a tunnelling model on r²SCAN (VASP, relaxed) gives S for Si in plane 4 (site 8, with 4 Si as neighbours) at a contact of amorphous Ti0.50Si0.50 on Si, wide sample 7 a log10 of the specific contact resistivity in Ω·cm² of -9.40.

a tunnelling model on r²SCAN (our DFT code, on VASP's structure) predicts that B substituting for Si in atomic layer 1 of the interface between amorphous Ti0.50Si0.50 and Si (site 1, coordinated by 2 Ti and 3 Si, sample 15) has a log10 of the specific contact resistivity in Ω·cm² of -8.94.

a tunnelling model on HSE06 + SOC gives a-Ti0.50(Si,Ge)0.50/Si0.5Ge0.5 contact sample no. 3 with Ga_Ge at film site no. 13 (8 Ti + 1 Si coordination) a log10 of the specific contact resistivity in Ω·cm² of -8.79.

a tunnelling model on r²SCAN (VASP, relaxed) predicts that silicon contacted by amorphous Ti0.50Si0.50 (sample 11) with In in place of Si at site 1 of plane 4 (4 neighboring Si atoms) has a log10 of the specific contact resistivity in Ω·cm² of -9.22.